Task: estimate the MACE-MPA-0+D3(BJ) (machine-learned potential) result for orthorhombic ZnSb (space group Pbca) (-1% uniaxial strain along [100]).
Answer: energy relative to the unstrained cell 0.417 meV/atom and uniaxial stress, positive in tension -0.548 GPa

Task: estimate the rev-vdW-DF2 result for Ge8SSe7 (space group Pm) (uniaxially strained by -1.2% along [010]).
Answer: energy relative to the unstrained cell 0.557 meV/atom and uniaxial stress, positive in tension -0.635 GPa

Q: What does GFN1-xTB (tight binding) give for WMoS4 (space group R3m) (+1.5% uniaxial strain along [1-100], other dimensions held) (remark: doubtful: it relaxed to a cell whose proportions differ from the given one's by over 8%)?
A: The energy relative to the unstrained cell is 2.036 meV/atom and the uniaxial stress, positive in tension is 2.523 GPa.

Task: estimate the PET-OMat-S (machine-learned potential) result for Mg5Cd2O7 (space group C2/m) (-3% biaxial strain parallel to (001), zero out-of-plane strain).
Answer: energy relative to the unstrained cell 22.30 meV/atom and mean in-plane stress, positive in tension -11.72 GPa

Task: estimate the PET-OMat-S (machine-learned potential) result for CsPbBr2I (space group P4/mmm) (+0.8% biaxial strain in the (100) plane).
Answer: energy relative to the unstrained cell 0.767 meV/atom and mean in-plane stress, positive in tension 0.326 GPa

Q: What does DFT-LDA give for YSiGeNbS8 (space group I-4m2) (-3% biaxial strain in the (001) plane)?
A: The energy relative to the unstrained cell is 20.11 meV/atom and the mean in-plane stress, positive in tension is -5.331 GPa.

Q: What does MACE-MPA-0 (machine-learned potential) give for Hf2Zr2C3N (space group R3m) (uniaxially strained by +1.5% along [0001])?
A: The energy relative to the unstrained cell is 3.864 meV/atom and the uniaxial stress, positive in tension is 6.492 GPa.

Q: What does MACE-MPA-0 (machine-learned potential) give for Ga7AlP8 (space group P-4m2) (+2.4% biaxial strain parallel to (001), zero out-of-plane strain)?
A: The energy relative to the unstrained cell is 13.39 meV/atom and the mean in-plane stress, positive in tension is 4.109 GPa.